Simulation summary

compound  case  functional  remark  result
Ge(GeH₃)(SiH₃)(OH)-GeH₃ as a SiGe cluster model, Ge-Ge bond oxidized by CH3CO3H(aq)  3 extra explicit waters, c(etchant) = 1 mol/L, oxidation in one step  LC-ωPBE-D3(BJ)/SMD//B3LYP-D4  this method missed its lab check  ΔG‡ (separated-reactant reference), 2 Ge-O bonds form while Ge-Ge and O-O break and H transfers, 25 °C 140.3 kJ/mol
aqueous oxidation of the Si-H bond of Si(SiH₃)₃-H (a cluster model of silicon) by H₂O₂ with HF  3 extra waters included explicitly, relative to the preassociated etchant at 1 M, single-step oxidation path  ωB97M-V/SMD//B3LYP-D4  this method missed its lab check  Gibbs free energy of activation relative to the separated reactants at 25 °C (Si–O and H–O forming, Si–H and O–O breaking, 4 H transferred) 146.0 kJ/mol
GeH(GeH₃)(SiH₃)-GeH₃ as a SiGe cluster model, Ge-Ge bond oxidized by CH3CO3H(aq)  3 extra explicit waters, c(etchant) = 1 mol/L, oxidation in one step  ωB97M-V/SMD//B3LYP-D4  this method missed its lab check; probably too high, as this functional overestimates saddles with a long O-O bond  ΔG‡ (separated-reactant reference), 2 Ge-O bonds form while Ge-Ge and O-O break and H transfers, 25 °C 150.9 kJ/mol
cleavage of the Si-Si linkage in the Si cluster model SiH₃-SiH₃ by H2O in aqueous solution  1 M etchant, no further explicit water, direct path not via an adduct  ωB97M-V/SMD//B3LYP-D4  this method missed its lab check  free-energy level of the transition state relative to the separated reactants, Si-O bond making with Si-Si scission and H transfer, 25 °C 174.1 kJ/mol; Gibbs energy ΔG of the post-reactive complex relative to the reactants at infinite separation (25 °C) -59.1 kJ/mol